DFT results

r2SCAN+rVV10 gives a surface Al atom (bonded to 3 O, and to N of the adsorbate; 0.2 Å above the adsorbate-free surface's top heavy atom) beside intact adsorbed N2 on Al$_2$O$_3$(0001) (α phase, clean surface) (at a coverage of 0.73/nm²) an Al–O bond length of 1.70 Å and an aluminum–nitrogen bond distance to the adsorbate of 2.12 Å.